the transition state of the second step of aqueous silicon–nitrogen bond cleavage by H2SO4 in the silicon nitride model compound Si(OH)3–NHSiH3 (3 further explicit waters, etchant at 1 mol/L, its parts already together, associative path; at this point: Si-N breaks) was studied in ωB97M-V/SMD//B3LYP-D4, where its Si-N Wiberg bond order (bond to the leaving group) equals 0.16, its intrinsic atomic orbital charge on the central Si equals 1.90 e and its intrinsic atomic orbital charge on the leaving N equals -0.99 e.

Within ωB97M-V/SMD//B3LYP-D4, the fourth intermediate in the aqueous cleavage of the Si-N bond of SiH(NH2)2-NHSiH3 (a cluster model of hydrogen-rich nitride or polysilazane) by HF (3 further explicit waters, etchant at 1 mol/L, associative path; at this point: adduct) is found to have a Si-N Wiberg bond order (bond to the leaving group) of 0.47, an intrinsic atomic orbital charge on the central Si of 1.57 e and an intrinsic atomic orbital charge on the leaving N of -0.98 e.

the fourth intermediate in the aqueous cleavage of the Si-N bond of Si(NH2)2-NH in the ring Si(NH2)2NH(SiH2NH) (a cluster model of silicon nitride) by water (helped by H3PO4) (3 further explicit waters, etchant at 1 mol/L, associative path; at this point: adduct) was studied in ωB97M-V/SMD//B3LYP-D4, where its Si-N Wiberg bond order (bond to the leaving group) equals 0.42, its intrinsic atomic orbital charge on the central Si equals 1.73 e and its intrinsic atomic orbital charge on the leaving N equals -0.95 e.

the second transition state in the aqueous cleavage of the Si-N bond of Si(CH3)2(NH2)-NHSiH3 (a cluster model of SiCN) by OH⁻ (3 further explicit waters, etchant at 1 mol/L, associative path; at this point: Si-N breaks and H transfer) was studied in ωB97M-V/SMD//B3LYP-D4, where its Si-N Wiberg bond order (bond to the leaving group) equals 0.39, its intrinsic atomic orbital charge on the central Si equals 1.57 e and its intrinsic atomic orbital charge on the leaving N equals -1.05 e.

the first transition state in the aqueous cleavage of the Si-N bond of Si(NH2)F2-N(SiH3)2 (a cluster model of silicon nitride) by HF with H3O⁺ (3 further explicit waters, etchant at 1 mol/L, its parts already together, associative path; at this point: Si-F forms and H transfer) was studied in ωB97M-V/SMD//B3LYP-D4, where its Si-N Wiberg bond order (bond to the leaving group) equals 0.87, its intrinsic atomic orbital charge on the central Si equals 2.01 e and its intrinsic atomic orbital charge on the leaving N equals -1.34 e.

the transition state of the first step of aqueous silicon–nitrogen bond cleavage by H3PO4 in the silicon nitride model compound Si(NH2)2F–NH2 (3 further explicit waters, etchant at 1 mol/L, associative path; at this point: Si-O forms) was studied in ωB97M-V/SMD//B3LYP-D4, where its Si-N Wiberg bond order (bond to the leaving group) equals 0.53, its intrinsic atomic orbital charge on the central Si equals 1.91 e, its intrinsic atomic orbital charge on the leaving N equals -0.82 e and its Si-O Wiberg bond order (forming bond) equals 0.04.

the intermediate in the aqueous cleavage of the Si-N bond of Si(OH)3-NHSi(CH3)3 (a cluster model of SiCN) by acid hydrolysis with H3O⁺ (3 further explicit waters, etchant at 1 mol/L, associative path; at this point: adduct) was studied in ωB97M-V/SMD//B3LYP-D4, where its Si-N Wiberg bond order (bond to the leaving group) equals 0.48, its intrinsic atomic orbital charge on the central Si equals 1.86 e and its intrinsic atomic orbital charge on the leaving N equals -0.92 e.

the third intermediate in the aqueous cleavage of the Si-N bond of SiF3-NHSiH3 (a cluster model of silicon nitride) by H2PO4⁻ (3 further explicit waters, etchant at 1 mol/L, associative path; at this point: adduct) was studied in ωB97M-V/SMD//B3LYP-D4, where its Si-N Wiberg bond order (bond to the leaving group) equals 0.43, its intrinsic atomic orbital charge on the central Si equals 1.93 e and its intrinsic atomic orbital charge on the leaving N equals -0.94 e.

the second transition state in the aqueous cleavage of the Si-N bond of Si(NH2)3-NH2 (a cluster model of silicon nitride) by NH2OH (by its O) (3 further explicit waters, etchant at 1 mol/L, associative path; at this point: Si-N breaks) was studied in ωB97M-V/SMD//B3LYP-D4, where its Si-N Wiberg bond order (bond to the leaving group) equals 0.06, its intrinsic atomic orbital charge on the central Si equals 1.79 e and its intrinsic atomic orbital charge on the leaving N equals -0.87 e.

Within ωB97M-V/SMD//B3LYP-D4, the fifth intermediate in the aqueous cleavage of the Si-N bond of Si(NH2)2F-NHSiH3 (a cluster model of silicon nitride) by HF (4 further explicit waters, etchant at 1 mol/L, associative path; at this point: adduct) is found to have a Si-N Wiberg bond order (bond to the leaving group) of 0.39, an intrinsic atomic orbital charge on the central Si of 1.84 e, an intrinsic atomic orbital charge on the leaving N of -0.93 e and a Si-O Wiberg bond order (new bond) of 0.77.

the third transition state in the aqueous cleavage of the Si-N bond of SiF3-NH2 (a cluster model of silicon nitride) by HF with H3O⁺ (3 further explicit waters, etchant at 1 mol/L, its parts already together, associative path; at this point: Si-N breaks and 2 H transfers) was studied in ωB97M-V/SMD//B3LYP-D4, where its Si-N Wiberg bond order (bond to the leaving group) equals 0.09, its intrinsic atomic orbital charge on the central Si equals 2.06 e and its intrinsic atomic orbital charge on the leaving N equals -0.84 e.

Within ωB97M-V/SMD//B3LYP-D4, the second TS on the Si-N cleavage pathway for the reaction between HF2⁻ and the silicon nitride model cluster Si(NHSiH3)(NH2)2-NH2 (solvent: water) (3 further explicit waters, etchant at 1 mol/L, associative path; at this point: Si-N breaks) is found to have a Si-N Wiberg bond order (bond to the leaving group) of 0.12, an intrinsic atomic orbital charge on the central Si of 1.81 e and an intrinsic atomic orbital charge on the leaving N of -0.84 e.

Within ωB97M-V/SMD//B3LYP-D4, transition state 2 of the aqueous-phase Si(NH2)3-NHCH3 + H3PO4 reaction (Si–N scission, cluster model of SiCN) (3 further explicit waters, etchant at 1 mol/L, associative path; at this point: H transfer) is found to have a Si-N Wiberg bond order (bond to the leaving group) of 0.48, an intrinsic atomic orbital charge on the central Si of 1.74 e and an intrinsic atomic orbital charge on the leaving N of -0.63 e.

the second transition state in the aqueous cleavage of the Si-N bond of SiH2(NH2)-NHSiH3 (a cluster model of hydrogen-rich nitride or polysilazane) by OH⁻ (3 further explicit waters, etchant at 1 mol/L, associative path; at this point: Si-N breaks and 2 H transfers) was studied in ωB97M-V/SMD//B3LYP-D4, where its Si-N Wiberg bond order (bond to the leaving group) equals 0.41, its intrinsic atomic orbital charge on the central Si equals 1.27 e and its intrinsic atomic orbital charge on the leaving N equals -1.08 e.

Within ωB97M-V/SMD//B3LYP-D4, the Si(CH3)(NH2)2-NHSiH3 cluster model of SiCN at the second transition state of Si–N bond hydrolysis by liquid water (3 further explicit waters, in pure water, associative path; at this point: H transfer) is found to have a Si-N Wiberg bond order (bond to the leaving group) of 0.50, an intrinsic atomic orbital charge on the central Si of 1.66 e and an intrinsic atomic orbital charge on the leaving N of -1.02 e.

the third intermediate in the aqueous cleavage of the Si-N bond of Si(NHSiH3)(NH2)2-NHSiH3 (a cluster model of silicon nitride) by HF2⁻ (3 further explicit waters, etchant at 1 mol/L, associative path; at this point: adduct) was studied in ωB97M-V/SMD//B3LYP-D4, where its Si-N Wiberg bond order (bond to the leaving group) equals 0.78, its intrinsic atomic orbital charge on the central Si equals 1.76 e, its intrinsic atomic orbital charge on the leaving N equals -1.18 e and its Si-F Wiberg bond order (new bond) equals 0.45.

the fourth transition state in the aqueous cleavage of the Si-N bond of Si(NH2)2F-NHSiH3 (a cluster model of silicon nitride) by HF2⁻ (1 further explicit water, etchant at 1 mol/L, associative path; at this point: H transfer) was studied in ωB97M-V/SMD//B3LYP-D4, where its Si-N Wiberg bond order (bond to the leaving group) equals 0.48, its intrinsic atomic orbital charge on the central Si equals 1.87 e and its intrinsic atomic orbital charge on the leaving N equals -1.04 e.

Within ωB97M-V/SMD//B3LYP-D4, the fourth intermediate in the aqueous cleavage of the Si-N bond of Si(NH2)3-NHSi(OH)3 (a cluster model of silicon nitride) by water (3 further explicit waters, in pure water, associative path; at this point: adduct) is found to have a Si-N Wiberg bond order (bond to the leaving group) of 0.42, an intrinsic atomic orbital charge on the central Si of 1.72 e, an intrinsic atomic orbital charge on the leaving N of -0.96 e and a Si-O Wiberg bond order (new bond) of 0.96.

Within ωB97M-V/SMD//B3LYP-D4, the seventh intermediate in the aqueous cleavage of the Si-N bond of Si(NH2)2(OH)-NHSiH3 (a cluster model of silicon nitride) by water (helped by H3PO4) (3 further explicit waters, etchant at 1 mol/L, associative path; at this point: adduct) is found to have a Si-N Wiberg bond order (bond to the leaving group) of 0.45, an intrinsic atomic orbital charge on the central Si of 1.78 e and an intrinsic atomic orbital charge on the leaving N of -0.94 e.

the second TS on the Si-N cleavage pathway for the reaction between OH⁻ and the silicon nitride model cluster Si(NHSiH3)(NH2)2-NH2 (solvent: water) (3 further explicit waters, etchant at 1 mol/L, associative path; at this point: H transfer) was studied in ωB97M-V/SMD//B3LYP-D4, where its Si-N Wiberg bond order (bond to the leaving group) equals 0.52, its intrinsic atomic orbital charge on the central Si equals 1.70 e and its intrinsic atomic orbital charge on the leaving N equals -0.90 e.

Within ωB97M-V/SMD//B3LYP-D4, the first transition state in the aqueous cleavage of the Si-N bond of Si(NH2)3-NH2 (a cluster model of silicon nitride) by water (helped by ethylenediamine) (3 further explicit waters, etchant at 1 mol/L, associative path; at this point: Si-O forms and H transfer) is found to have a Si-N Wiberg bond order (bond to the leaving group) of 0.71, an intrinsic atomic orbital charge on the central Si of 1.69 e, an intrinsic atomic orbital charge on the leaving N of -1.00 e and a Si-O Wiberg bond order (forming bond) of 0.35.

the second transition state in the aqueous cleavage of the Si-N bond of SiF3-NHSiH3 (a cluster model of silicon nitride) by F⁻ (3 further explicit waters, etchant at 1 mol/L, associative path; at this point: Si-O forms) was studied in ωB97M-V/SMD//B3LYP-D4, where its Si-N Wiberg bond order (bond to the leaving group) equals 0.71, its intrinsic atomic orbital charge on the central Si equals 1.97 e, its intrinsic atomic orbital charge on the leaving N equals -1.20 e and its Si-O Wiberg bond order (forming bond) equals 0.14.

the transition state of the second step of aqueous silicon–nitrogen bond cleavage by H3PO4 in the silicon nitride model compound Si(OH)3–NHSi(OH)3 (3 further explicit waters, etchant at 1 mol/L, associative path; at this point: Si-N breaks) was studied in ωB97M-V/SMD//B3LYP-D4, where its Si-N Wiberg bond order (bond to the leaving group) equals 0.27, its intrinsic atomic orbital charge on the central Si equals 1.89 e and its intrinsic atomic orbital charge on the leaving N equals -0.99 e.

Within ωB97M-V/SMD//B3LYP-D4, the third transition state in the aqueous cleavage of the Si-N bond of SiH2(NH2)-NHSiH3 (a cluster model of hydrogen-rich nitride or polysilazane) by water (helped by H3PO4) (3 further explicit waters, etchant at 1 mol/L, associative path; at this point: Si-O forms) is found to have a Si-N Wiberg bond order (bond to the leaving group) of 0.46, an intrinsic atomic orbital charge on the central Si of 1.25 e, an intrinsic atomic orbital charge on the leaving N of -0.92 e and a Si-O Wiberg bond order (forming bond) of 0.14.